B-doped 3C-SiC (F-43m, 7.6×10²⁰ cm⁻³, 1.56% of Si sites substituted), neutral dopants arranged periodically, fixed undoped r2SCAN cell, without spin-orbit interaction by LAK on r2SCAN geometries (remark: not checked against measurements) → dopant scattering potential for holes (rms matrix element times cell volume, between states 0.62 Å⁻¹ apart and 0.14 eV from the band edge) 21 eV Å³